First-principles data

We ran HSE12s on C6 Mo1 Si4 W1 (P3m1, #156) and found that its calculated VBM–CBM gap is 0.0 eV.
When Ru1 Ti2 (I4/mmm, #139) is calculated with vdW-DF-cx, the calculated VBM–CBM gap is 0.0 eV.
We ran HSE06 on Cd1 Hg3 Se3 Te1 (R3m, #160) and found that its calculated VBM–CBM gap is 0.3 eV.
We ran HSE06 on RbFeSe2 (C2/c) (+1.6% biaxial strain in the (010) plane) and found that its calculated VBM–CBM gap is 2.1 eV.
When Al1 B2 (P6/mmm, #191) is calculated with MS-PBEl, the calculated VBM–CBM gap is 0.0 eV.
We ran HSE06 on Ni1 O3 Zr1 (R-3, #148) (+1% biaxial strain parallel to (10-10)) (remark: doubtful: the k-points may have missed a band edge, or a crossing of bands) and found that its calculated VBM–CBM gap is 4.8 eV.
We ran HSE06 on zinc-blende SiC ([110], [001] shear strain component = +1.5%) and found that its calculated VBM–CBM gap is 2.3 eV. In experiments on unstrained SiC (cubic, F-43m), the band gap is 2.39 eV (300 K).
We ran HSE03 on Mg1 O7 Sn2 Zn4 (R3m, #160) and found that its calculated VBM–CBM gap is 0.0 eV.
When Ge1 Se1 (Cmc2_1, #36) (with the lattice vectors of SiSe) is calculated with HSE06, the calculated VBM–CBM gap is 0.8 eV. As measured, unstrained Ge1 Se1 (orthorhombic, Pnma) has a band gap of 1.16 eV.
We ran r2SCAN on Br6 Mo1 (P-31m, #162) (pressurized to 4.5 GPa) (remark: doubtful: the gap is so narrow that the bands may be crossed or inverted) and found that its calculated VBM–CBM gap is 0.1 eV.
When Ca1 Pb1 S2 (R-3m, #166) is calculated with GW (G0W0@PBEsol), the calculated VBM–CBM gap is 2.5 eV.
We ran optB88-vdW on Co4 Ge3 La2 Zn1 (P-4m2, #115) and found that its calculated VBM–CBM gap is 0.0 eV.
We ran TM on wurtzite GaN (P63mc) (+1% biaxial strain in the (10-10) plane) (remark: doubtful: the cell may not be fully relaxed) and found that its calculated VBM–CBM gap is 1.8 eV. As measured, unstrained GaN (wurtzite, P63mc) has a band gap of 3.4 eV (at Γ).
When TaV3N4 (Cmm2) (on the lattice of TaNb3N4) is calculated with optPBE-vdW, the calculated VBM–CBM gap is 0.0 eV.
When Ba3 O2 P2 Se6 (P-3m1, #164) (biaxially strained by +1.5% in the (0001) plane, cell otherwise fixed) is calculated with HSE06, the calculated VBM–CBM gap is 2.0 eV.
We ran HSE06 on Al1 Ga1 N3 Sc1 (P-3m1, #164) and found that its calculated VBM–CBM gap is 1.8 eV.